Simulation summary

With HSE, we obtain for Si_Al-O_N in 2H-AlN (charge -1, spin 1/2, about Cs symmetry, nucleus: N with 3 Al at 1.88 to 1.91 Å and 1 Si at 1.96 Å, 1.96 Å from the atom with the most spin, mean of 2 alike) an isotropic ¹⁴N hyperfine coupling a of 35.1 MHz, an axial ¹⁴N hyperfine coupling b (A∥ = a + 2b) of 1.98 MHz, a quadrupole coupling eQVzz/h of ¹⁴N of 1.04 MHz, a field-gradient asymmetry η of 0.42, a net spin on the atom (in its Voronoi cell) of 0.053 electrons and a net s spin on the atom (in its PAW sphere) of 0.011 electrons.